Calculated properties

crystal, system, functional, remark, net s spin on the atom (in its PAW sphere) [electrons]
low-density non-crystalline InGaZnO4 (mass density 5.24 g/cm³), "H atom (neighbours Ga at 1.71 Å (which has 2 O), Ga at 1.77 Å (3 O); nearest O at 2.70 and 2.72 Å) at an O vacancy holding one H (charge 0; as H on metal; the missing O was bonded to 2 Ga and 1 Zn; nearest metals Ga at 1.7 Å, Ga at 1.8 Å, Zn at 3.1 Å, Zn at 3.4 Å and In at 3.8 Å)", HSE06 on r2SCAN geometries, a learned potential made the glass; this form is never the stable one in HSE06, 0.024